First-principles data

Crystal & Space group & Functional & Remark & Calculated VBM–CBM gap [eV] & experiment \\
\hline
Cu2BaGeTe4 & P3121, #152 & r2SCAN+rVV10 & - & 0.42 & - \\
SrBeI4 & Pnna & DFT-HSE06 & - & 4.52 & - \\
Sn2HfO4 & P42/mbc, #135 & DFT-HSE06 & - & 2.67 & - \\
PtSnS & P213 & DFT-HSE06 & - & 1.14 & - \\
AgP3Se6 & C2 & DFT-HSE06 & - & 1.43 & - \\
InCd12Na & Ima2, #46 & DFT-r2SCAN & - & 0.00 & - \\
ordered Hg0.75Cd1.25AsBr & P2/m, #10 & DFT-HSE06 & - & 1.58 & - \\
Mg17HgSi9 & P31m & DFT-r2SCAN & - & 0.10 & - \\
In3O3F2 & C2/m, #12 & DFT-HSE06 & - & 2.77 & - \\
Si7N9 & P21/m, #11 & DFT-HSE06 & - & 2.60 & - \\
W4Al3B4 & P42/nmc & r2SCAN+rVV10 & - & 0.00 & - \\
ordered In0.5Ga0.5S & R3m, #160 & DFT-HSE06 & - & 1.94 & - \\
CsSi8H & P21/m, #11 & DFT-HSE06 & - & 0.92 & - \\
WAs2Te2 & R3m, #160 & TASK & - & 0.97 & - \\
Be4B6O12Se & I-43m, #217 & DD-r2SCANH with spin-orbit coupling & - & 10.06 & - \\
Al6MgCa3O13 & R3m, #160 & DFT-r2SCAN & - & 4.53 & - \\
AlN & P6422, #181 & DFT-r2SCAN & - & 3.48 & AlN (wurtzite, P63mc): band gap 6.2 eV (298 K) \\
In3S4 & Cm, #8 & DFT-HSE06 & - & 2.12 & - \\
Fe2BaN2 & Cmmm, #65 & DFT-HSE06 & - & 0.26 & - \\
CuPt-ordered In0.5Ga0.5Sb & R3m, #160 & HSEsol & without spin-orbit coupling & 0.19 & In0.5Ga0.5Sb (alloy, F-43m): band gap 0.43 eV \\
Cd15Nd4S21 & P31m, #157 & DFT-r2SCAN & 4f levels left out & 1.96 & - \\
Al5SiAs4 & I-4, #82 & DFT-r2SCAN & - & 0.00 & - \\
Ca3C6P2 & P-3m1, #164 & DFT-r2SCAN & - & 0.00 & - \\
Cu6HfTaTe7I & R3m & DFT-HSE06 & - & 1.79 & - \\
Ni3Pt & P63/mmc & DFT-r2SCAN & - & 0.00 & - \\
Ga2Sc2O5 & P63/mmc, #194 & DFT-HSE06 & - & 2.34 & - \\
Sr3Ta6Si4O26 & P-62m & r2SCANh & - & 4.57 & - \\
Al2CuAsSe2 & I-4m2, #119 & DFT-HSE06 & - & 1.83 & - \\
Os2CoP6 & P-1, #2 & DFT-HSE06 & - & 1.07 & - \\
Ti2PoO6 & Pnma & DFT-HSE06 & - & 3.94 & - \\
ErKO2 & R-3m, #166 & DFT-HSE06 & 4f levels left out & 5.64 & - \\
PtGe2O6 & P-31m, #162 & DFT-HSE06 & - & 2.61 & - \\